Simulation summary

Formula & Symmetry & System & Functional & Remark & Result \\
\hline
alpha-Al$_2$O$_3$ & - & Fe$_\text{i}$, net spin moment: 3 μB for charge +1, 2 μB for charge 0 & HISS & such values missed their lab check & relaxation energy (charge +1, from the geometry of charge 0) 1.32 eV; Huang Rhys factor (charge +1, from the geometry of charge 0) 16; effective phonon energy (charge +1, along the +1/0 configuration coordinate) 76 meV; relaxation energy (charge 0, from the geometry of charge +1) 1.29 eV; Huang Rhys factor (charge 0, from the geometry of charge +1) 16; effective phonon energy (charge 0, along the +1/0 configuration coordinate) 75 meV \\
baddeleyite-type HfO$_2$ & - & N$_\text{O}$–N$_\text{O}$ pair, first O site 4-coordinate by Hf, mean 2.20 Å, second O site 4-coordinate by Hf, mean 2.20 Å, spin-only moments 0 μB (charge 0) and 1 μB (charge -1), charge 0 in a higher-lying local minimum & DD-r2SCAN & one charge is never the lowest (negative U); a lower electronic state was found; such values missed their lab check & relaxation energy (charge 0, from the geometry of charge -1) 2.34 eV; Huang Rhys factor (charge 0, from the geometry of charge -1) 51; effective phonon energy (charge 0, along the 0/-1 configuration coordinate) 43 meV; relaxation energy (charge -1, from the geometry of charge 0) 3.30 eV; Huang Rhys factor (charge -1, from the geometry of charge 0) 93; effective phonon energy (charge -1, along the 0/-1 configuration coordinate) 33 meV \\
GaAs & - & Se$_\text{As}$–V$_\text{As}$ pair, net spin moment: 1 μB for charge +1, 0 μB for charge 0 & HSE06 hybrid DFT & one charge is never the lowest (negative U); from an extrapolated curve; such values missed their lab check & relaxation energy (charge +1, from the geometry of charge 0) 0.46 eV \\
wurtzite AlN & P63mc & Pd on Al's site, net spin 1 μB at charge -2 and 0 μB at charge -3 & HISS & such values missed their lab check & relaxation energy (charge -2, from the geometry of charge -3) 0.93 eV; Huang Rhys factor (charge -2, from the geometry of charge -3) 37; effective phonon energy (charge -2, along the -2/-3 configuration coordinate) 21 meV; relaxation energy (charge -3, from the geometry of charge -2) 0.88 eV; Huang Rhys factor (charge -3, from the geometry of charge -2) 32; effective phonon energy (charge -3, along the -2/-3 configuration coordinate) 22 meV \\